cubic indium phosphide (F-43m), Si–O complex (SiIn–OP), charge +1, spin 1/2, about Cs symmetry, nucleus: In with 4 P at 2.55 to 2.57 Å, 4.16 Å from the atom with the most spin, mean of 2 alike; DFT-HSE06 (remark: this charge is never the stable one; the isotropic part lacks core polarization); Fermi contact hyperfine parameter a of ¹¹⁵In 92.7 MHz; axial hyperfine parameter b for indium-115 (with A∥ = a + 2b) 5.59 MHz
c-indium oxide, Zn–Mg complex (ZnIn–MgIn), charge -1, spin 1/2, on the In site with 6 O at a mean 2.18 Å and the In site with 6 O at a mean 2.19 Å, about C1 symmetry, nucleus: In with 6 O at 2.14 to 2.26 Å, 2.26 Å from the atom with the most spin; r2SCAN on HSE06 geometries (remark: this charge is never the stable one; the isotropic part lacks core polarization); Fermi contact hyperfine parameter a of ¹¹⁵In -57.9 MHz; axial hyperfine parameter b for indium-115 (with A∥ = a + 2b) -2.57 MHz
IGZO (P2/m), Zn–Hf complex (ZnGa–HfIn), Ga and Zn ordered in rows, charge +1, spin 1/2, on the In site with 6 O at a mean 2.19 Å, about Cs symmetry, nucleus: In with 6 O at 2.15 to 2.25 Å, 3.14 Å from the atom with the most spin; DFT-HSE06 (remark: the isotropic part lacks core polarization); Fermi contact hyperfine parameter a of ¹¹⁵In -12.7 MHz; axial hyperfine parameter b for indium-115 (with A∥ = a + 2b) -0.43 MHz